Compound, Symmetry, Functional, Remark, Result
SnGeSiN4, Pm, GGA-PBEsol, doubtful, harmonic average of the effective mass of holes over crystal directions 3.020 m₀
MgSiSb2, R-3m, PET-OMAD-S (machine-learned potential), -, cell volume per atom 23.5 A^3/atom